First-principles data

hybrid DFT (HSE06) run on α-Na2PtO3 (space group C2/c) finished: calculated smallest valence-to-conduction band separation at the same k-point = 3.32 eV
DFT (r2SCAN) run on Ba2La2O5 (space group Pnma), (121) surface finished: E_surf = 0.75 J/m2
DFT (r2SCAN) run on ScTi4N5 (space group I4/m), spin-orbit: if heavy finished: ω_log (r2SCAN, with any SOC correction) = 34.3 meV, r2SCAN London penetration depth λ_L in the clean limit, including any SOC correction = 41 nm, r2SCAN superconducting coherence length in the clean limit, including any spin-orbit correction = 49 nm, spread of the SC gap Δ(k) over the FS (r2SCAN, incl. any SOC correction) = 39 %, λ_ep⟨(ħω)²⟩ in r²SCAN, including any correction for spin–orbit coupling = 1260 meV²
anisotropic Eliashberg theory in r2SCAN run on S1 Se1 Tb2 (space group I41/amd) finished: anisotropic Eliashberg T_c (r2SCAN) = 4.9 K
DFT (r2SCAN) run on Al1 Na1 Te2 (space group I4/mcm) finished: volume per atom = 29.4 Å^3/atom
DFT (r2SCAN) run on Sb1 Sc4 Te3 (space group I4/mmm) finished: energy width of the hyperbolic regime = 0.00 eV, metric chroma (C*) = 6, lightness index L* = 58, red–green coordinate a* = 1, CIE 1976 colour parameter b* = -6, minimum plasma frequency over polarization directions = 2.86 eV
r2SCAN+rVV10 run on As1 Br1 Cd1 Hg1 (space group Pmma) finished: theoretical density = 6.38 g/cc, E_coh = 2.07 eV/atom
r2SCAN, for the best-conducting or the mean polarisation run on Ba7In3O2 (space group Cmmm) (remark: above a zero of ε1 at 0.64 eV that is too damped to count) finished: energy of the lowest-lying plasmon mode for the most conducting or the mean polarization = 6.68 eV
DFT (r2SCAN) run on zincblende GeC(210) surface finished: ionization potential (IP) = 5.00 eV
DFT (r2SCAN) run on Ge1 Mn1 Sc1 (space group P-62m) finished: total magnetic moment per atom = 0.00 μB/atom
AMSET without the carriers' screening of phonons (r2SCAN's bands fitted to HSE06's, with spin-orbit coupling) run on CuAu-ordered CuGaS2 (space group P-4m2) finished: electron mobility at 600 K (AMSET) = 136 cm²/(V s), n-type PF_max at 600 K calculated with AMSET = 6.1 μW/(cm K²), thermoelectric power from AMSET for 10¹⁹ electrons/cm³ at 600 K = -195 uV/K, ZT at optimal n-type doping (T = 600 K, assumed κ_L) = 0.29, AMSET electron mobility along the second-best axis at 600 K = 142 cm²/(V s), inverse electron lifetime due to polar phonons in the impurity-free crystal at 600 K = 53.8 per ps
r2SCAN+rVV10 run on InGaTe (space group P3m1) finished: bulk modulus B_0 = 36 GPa